Calculated properties

Q: What does HSE give for ordered Ta$_{0.5}$Nb$_{0.5}$P (Pc, No. 7) (remark: doubtful: it includes the strain energy of another functional's geometry)?
A: The energy of mixing from NbP and TaP in the I41md structure is -1.062 meV/atom.

Q: What does HSE03 give for ordered Ta$_{0.75}$Nb$_{0.25}$P (C2, No. 5) (remark: doubtful: it includes the strain energy of another functional's geometry)?
A: The energy of mixing from NbP and TaP in the I41md structure is -0.904 meV/atom.

Q: What does WC give for TaNb3P4 (C2) (remark: doubtful: it includes the strain energy of another functional's geometry)?
A: The energy of mixing from NbP and TaP in the I41md structure is -1.085 meV/atom.